First-principles data

compound; symmetry; case; functional; C44 [GPa]; ν_VRH; longitudinal wave velocity of the polycrystalline aggregate [km s⁻¹]; polycrystalline shear wave velocity [km s⁻¹]; Debye temperature from elastic constants [K]
Mn7CuO8; P4/mmm; on the lattice of Mg7CuO8; MACE-MPA-0 (machine-learned potential); 61.83; 0.381; 7.627; 3.346; 528.1
MoZr3CN3; P4/mmm, No. 123; -; MACE-MPA-0 (machine-learned potential); 116.7; 0.283; 8.035; 4.420; 644.4